DFT results

r2SCAN run on trigonal BaScV2O8 (space group P-3m1, trigonal) finished: lattice constant a = 5.590 Å, lattice constant c = 7.328 Å
PBEsol run on tetragonal Pd3Al (space group P4/mbm, tetragonal), gold dopant on a palladium site (AuPd) (site 1 of 3), site fraction 1/24 finished: lattice constant a = 5.413 Å, lattice constant c = 7.838 Å, mean distance from the doped site to its 12 nearest neighbours = 2.766 Å, change in volume per atom = 0.520 %
r2SCAN run on Ru2PtNi (space group R3m) finished: lattice constant a = 2.684 Å, lattice constant c = 25.79 Å, density = 14.11 g/cm³, mean distance to the nearest neighbour = 2.598 Å, shortest distance between two atoms = 2.584 Å
r²SCAN+rVV10 run on monoclinic ordered In0.5Al0.5I2 (space group P2_1/m, monoclinic) finished: lattice constant a = 7.074 Å, lattice constant b = 11.67 Å, lattice constant c = 12.00 Å
PBEsol run on Ba2InPbP, (010) film, about 10 Å thick (on the ordered crystal's own axes) finished: lattice constant a = 8.031 Å, lattice constant b = 9.777 Å, mean distance to the nearest neighbour = 2.822 Å, height between the outermost atoms = 7.607 Å
r2SCAN run on Nb6WIr (space group Amm2) finished: lattice constant a = 4.567 Å, lattice constant b = 6.491 Å, lattice constant c = 9.209 Å
r2SCAN run on hexagonal Mg2Ga (space group P-62m, hexagonal) finished: lattice constant a = 5.445 Å, lattice constant c = 4.660 Å
r2SCAN run on orthorhombic AgSn5 (space group Cmmm, orthorhombic) finished: lattice constant a = 5.045 Å, lattice constant b = 14.46 Å, lattice constant c = 4.216 Å, density = 7.577 g/cm³, mean distance to the nearest neighbour = 3.127 Å, shortest distance between two atoms = 3.041 Å
r²SCAN+D3(BJ) run on tetragonal YbOBr (space group P4/nmm, tetragonal), ultrathin sheet, layer number N = 1 finished: lattice constant a = 3.721 Å
HSE06 run on BeO (space group P63/m) finished: lattice constant a = 6.385 Å, lattice constant c = 2.744 Å, density = 2.572 g/cm³, mean distance to the nearest neighbour = 1.579 Å, shortest distance between two atoms = 1.579 Å [experimental value: BeO (wurtzite, P63mc): density 3.03 g/cm³]
r2SCAN run on Pt5GaBi (space group P4/mmm) finished: lattice constant a = 3.969 Å, lattice constant c = 7.758 Å
r2SCAN run on trigonal GaAl2As3 (space group P3m1, trigonal) finished: lattice constant a = 4.014 Å, lattice constant c = 9.819 Å